Calculated properties

## orthorhombic N3TaZn2 (Cmc21, #36), tantalum antisite on the zinc site
r²SCAN with HSE06 band edges results
zero-phonon line for hole capture in charge state +2: 1.98 eV
relaxation energy E_rel (hole capture, initial charge +2): 0.75 eV
average phonon energy for hole capture in charge state +2: 59 meV
lower-bound Huang-Rhys factor for capture of a hole by the defect with charge +2: 12.8
crossing-point barrier for nonradiative multiphonon hole capture by the center in charge state +2: 0.50 eV
luminescence peak if a centre of charge +2 captures a hole radiatively: 1.23 eV

## alpha-O3SiSr (C2/c, #15), chlorine dopant on an oxygen site, Wyckoff position 8f (0.22, 0.41, 0.38)
r²SCAN with HSE06 band edges results
zero-phonon line for hole capture in charge state -1: 4.15 eV
relaxation energy E_rel (hole capture, initial charge -1): 1.66 eV
average phonon energy for hole capture in charge state -1: 61 meV
lower-bound Huang-Rhys factor for capture of a hole by the defect with charge -1: 27.3
crossing-point barrier for nonradiative multiphonon hole capture by the center in charge state -1: 0.93 eV
luminescence peak if a centre of charge -1 captures a hole radiatively: 2.49 eV

## monoclinic Al4GeO8 (C2/m, #12), gallium dopant on a germanium site
r²SCAN with HSE06 band edges results
remark: further charges may be stable
zero-phonon line for electron capture in charge state 0: 4.17 eV
Franck-Condon shift dFC for capture of an electron by a center of charge 0: 1.36 eV
avg. phonon energy (e⁻ capture at q = 0): 74 meV
lower-bound estimate of the Huang–Rhys parameter S for electron trapping in charge state 0: 18.5
classical barrier for nonradiative electron capture in the 0 charge state: 1.44 eV
emission maximum assuming radiative electron capture by a center of charge 0: 2.80 eV

## rhombohedral ordered CdSe0.2S0.8 (R3m, #160), sulfur interstitial
r²SCAN+rVV10 with HSE06 band edges results
zero-phonon line for electron capture in charge state +1: 1.40 eV
Franck-Condon shift dFC for capture of an electron by a center of charge +1: 0.40 eV
avg. phonon energy (e⁻ capture at q = +1): 29 meV
lower-bound estimate of the Huang–Rhys parameter S for electron trapping in charge state +1: 13.5
classical barrier for nonradiative electron capture in the +1 charge state: 0.64 eV
emission maximum assuming radiative electron capture by a center of charge +1: 1.01 eV